Calculations on Pd₁₂TaMg₃ (space group P4/mmm, tetragonal) with r2SCAN meta-GGA yield a mean Bader basin volume (Mg) of 5.4 Å³, a mean Bader basin volume (Ta) of 12.7 Å³ and a mean Bader basin volume (Pd) of 17.9 Å³.
Calculations on GdPSe₂S₂ (space group P-1, triclinic) with HSE06 hybrid DFT yield a calculated least direct gap of 2.20 eV.
With r2SCAN+U+rVV10, we obtain for MnNaRbBr₄ (space group P2₁/m, monoclinic) an electron mass (along a) of 0.40 m_e, an electron mass (along b) of 0.40 m_e and an electron mass (normal to the ab plane) of 0.43 m_e.
Calculations on C₁₇H₁₉ClN₂S (space group Pc, monoclinic) with r2SCAN+rVV10 yield an electrons per atom (filled shells, C 2p) of 2.8, a band centre from the valence band top (filled shells, C 2p) of -4.27 eV, an electrons per atom (filled shells, H 1s) of 0.7, a band centre from the valence band top (filled shells, H 1s) of -5.25 eV, an electrons per atom (filled shells, N 2p) of 3.9 and a band centre from the valence band top (filled shells, N 2p) of -5.50 eV.